First-principles data

formula  space group  system  method  remark  result
LaYSc2O6  P4/mmm, tetragonal  -  SCAN  -  electron band mass 0.62 m0
TeAsBr  P3m1, trigonal  keeping the TeAsI lattice  DD-r2SCANH  -  calculated band gap Eg 1.55 eV
IrSnSe4  P2/m, monoclinic  -  rev-vdW-DF2  -  Debye temperature from elastic constants 229.0 K
SrAsF  Cmcm, orthorhombic  -  SevenNet-l3i5 (machine-learned potential)  doubtful: it relaxed to a cell whose proportions differ from the given one's by over 8%  volume per atom 20.6 Å³ per atom